Calculated properties

Si-I, Pt<sub>Si</sub>-N<sub>Si</sub> pair, charge 0, spin 1/2, about C1 symmetry, nucleus: Si with 4 Si at 2.35 to 2.36 Å, 5.98 Å from the atom with the most spin
functional: r2SCAN on HSE06 geometries
remark: this charge is never the stable one; the isotropic part lacks core polarization
isotropic ²⁹Si hyperfine coupling a: -32.7 MHz
axial ²⁹Si hyperfine coupling b (A∥ = a + 2b): -4.06 MHz